Simulation summary

r²SCAN+rVV10+SOC run on Ba2Pd6AuB (space group R-3m), neutral B vacancy, 40-atom cell, from the pure elements (remark: doubtful: it includes the strain energy of another functional's geometry) finished: ΔEf = 1.75 eV
LDA run on Nb2Cr (space group I4/mmm), neutral B interstitial, 27-atom cell, Nb-rich (remark: doubtful: it includes the strain energy of another functional's geometry) finished: ΔEf = -0.29 eV
HSE06 run on Ca2Pd3AgSb4 (calcium palladium silver antimonide) (space group P-4m2), point defect Vac_Ca^{0}, 30-atom supercell, referenced to the pure elements (remark: doubtful: it includes the strain energy of another functional's geometry) finished: ΔEf = 3.45 eV
PET-OMat-S (machine-learned potential) run on Sc3InAl2N6 (scandium indium aluminum nitride) (space group P-3m1), point defect Al_Sc^{0} (site 2 of 2), 48-atom supercell, referenced to the pure elements finished: ΔEf = 1.93 eV
r2SCAN run on alane (AlH3) (space group Cmcm), point defect Vac_H^{0} (site 2 of 4), Al-rich environment, 72 atoms per supercell finished: ΔEf = 1.30 eV
r²SCAN-L run on Al3Ga3As4Sb2 (space group Pmm2), point defect Ga_i^{0}, 24-atom supercell, referenced to the pure elements finished: ΔEf = 2.52 eV
LDA run on Ru-Ir-Cu-Al compound RuIrCu2Al8 (space group P422), point defect Vac_Cu^{0} (next to 8 Al and 2 Ir), 48-atom supercell, referenced to the pure elements (remark: doubtful: it includes the strain energy of another functional's geometry) finished: ΔEf = 1.23 eV
PBEsol run on Mg-Y-Zn compound MgY3Zn4 (space group R-3m), point defect Y_Mg^{0}, 32-atom supercell, referenced to the pure elements finished: ΔEf = -0.03 eV